According to HSE06+D3(BJ), C₅FeO₅ in C2/c has a theoretical band gap of 4.9 eV.

At the HSE06 level, Ti₈Ru₃Ag in P4/mmm shows a theoretical band gap of 0.0 eV.

According to LDA, Zr2Cu in I4/mmm has a theoretical band gap of 0.0 eV. In the lab, it shows a band gap of 0 eV (a metal, no gap).

At the r2SCAN level, CaTiSe3 in Pm-3m shows a theoretical band gap of 0.0 eV.

According to LAK, CaCo₂Sn₂ in I4/mmm has a theoretical band gap of 0.0 eV.

According to SOGGA11, Cu₂SrGeS₄ in I-42m has a theoretical band gap of 0.5 eV. As measured, Cu2SrGeS4 (trigonal) has a band gap of 2.8 eV.

At the r2SCAN+rVV10 level, TiMnTe₄ in C2/m (pressurized to 8 GPa) shows a theoretical band gap of 0.0 eV.

At the HSE06 level, ordered Mg₀.₆Hg₀.₄S₀.₈Te₀.₂ in Imm2 shows a theoretical band gap of 1.2 eV.

At the HSE06 level, Zr₄NiGa in P4/mcc shows a theoretical band gap of 0.0 eV.

According to HSE06, In₂AgAu₃Sn₃ in P3m1 (sheared by +6.75% between the [11-20] and [0001] axes) has a theoretical band gap of 0.0 eV.

According to HISS+SOC, Ti₂PtSiGe in Cmmm has a theoretical band gap of 0.0 eV.

According to HSE06, Co₂Ag₂Ir₃ in Cm (+0.8% equibiaxial strain in (001)) (remark: doubtful: it relaxed to a cell whose proportions differ from the given one's by over 8%) has a theoretical band gap of 0.0 eV.